First-principles data

* bixbyite In2O3 (space group Ia-3), N on O's site, charge +2, spin 1/2, about C1 symmetry: r2SCAN on HSE06 geometries net spin on all the In atoms 0.01 electrons, net spin on all the N atoms 0.63 electrons, net spin on all the O atoms 0.36 electrons